Simulation summary

Formula	System	Functional	Remark	O 1s XPS binding energy shift (initial-state approximation) referenced to the mean of all O sites in the defect-free film [eV]	O 1s binding energy shift in the initial-state approximation, relative to the same atom without the defect [eV]
amorphous phase of InGaZnO4 (270 K/ps quench)	O atom (bonded to 1 In and 2 Ga; 2.92 Å from the defect) at an O vacancy holding two H (charge 0; as two H on metals; the missing O was bonded to 2 In and 2 Zn; nearest metals Zn at 1.8 Å, Zn at 2.0 Å, In at 2.2 Å, Ga at 3.4 Å and Ga at 3.5 Å)	r²SCAN	not checked against measurements; a learned potential made the glass; includes a lasting rearrangement of the glass; with the core hole its sign may differ	0.52	-0.41